First-principles data

DFT (r2SCAN) gives a Zn atom (bonded to 4 O; 4.00 Å from the defect) at an O vacancy (charge 0; the missing O was bonded to 4 In; nearest metals In at 1.4 Å, In at 2.0 Å, In at 2.4 Å, In at 2.8 Å and Zn at 3.7 Å) in amorphous In-Zn oxide (In:Zn = 2:1) (remark: such values missed their lab check; a learned potential made the glass) a quadrupole coupling C_Q of ⁶⁷Zn of 21.7 MHz and a field-gradient asymmetry η of 0.41. HSE06 on r2SCAN geometries predicts that a Zn atom (bonded to 4 O at 1.89 to 2.13 Å) in a-Ga-Zn-O (cation ratio Ga:Zn = 1:2) (defect-free, melt-quenched sample 5) (remark: such values missed their lab check; a learned potential made the glass) has a quadrupole coupling C_Q of ⁶⁷Zn of -25.4 MHz.